First-principles data

PBEsol on HSE06 geometries gives C incorporated on the Si sublattice paired with a vacancy on the O sublattice in low quartz (SiO2) (charge +1, spin 1/2, about C1 symmetry, nucleus: O with 1 C at 1.28 Å and 1 Si at 1.71 Å, 3.62 Å from the atom with the most spin) (remark: this charge is never the stable one) a Fermi contact hyperfine coupling a_iso of ¹⁷O of -6.84 MHz, a ¹⁷O dipolar hyperfine coupling T (A∥ = a_iso + 2T) of -1.14 MHz, a CQ(¹⁷O) of -8.63 MHz and a N↑ − N↓ in the atom's Voronoi cell of 0.017 electrons. HSE06 predicts that interstitial N next to interstitial N in monoclinic HfO2 (P21/c) (charge -1, spin 1/2, about Ci symmetry, nucleus: O with 3 Hf at 2.03 to 2.22 Å and 1 N at 2.18 Å, 2.18 Å from the atom with the most spin, mean of 2 alike) has a Fermi contact hyperfine coupling a_iso of ¹⁷O of 1.89 MHz, a ¹⁷O dipolar hyperfine coupling T (A∥ = a_iso + 2T) of 0.17 MHz, a CQ(¹⁷O) of 1.92 MHz, an EFG asymmetry (Vxx − Vyy)/Vzz of 0.65, a N↑ − N↓ in the atom's Voronoi cell of -0.002 electrons and a Np↑ − Np↓ in the atom's PAW sphere of -0.005 electrons.